First-principles data

crystal & space group & case & functional & remark & result \\
\hline
Mg₄Zn₂S₃Se₃ & P3m1 & fixed Cd₄Zn₂S₃Se₃ cell & optB88-vdW & - & calculated band gap 1.81 eV \\
Pt₃Mg₂Cu & P-3m1 & - & MACE-MPA-0 (machine-learned potential) & - & lowest optical-branch frequency at the BZ center (negative for an imaginary mode) 42.05 cm-1 \\
aluminum orthovanadate & F-43m & pressure: 3 GPa & HSE06 hybrid DFT & - & atomic volume 20.2 Å^3/atom \\
ScGaAl₂N₄ & Cmmm & - & mBEEF & doubtful & mh* (harmonic average over directions) 0.605 m_0 \\